Formula  Space group  Theory  Volume [Å³ per atom]
Y₂CoPtC  P4/mmm  r2SCAN meta-GGA  18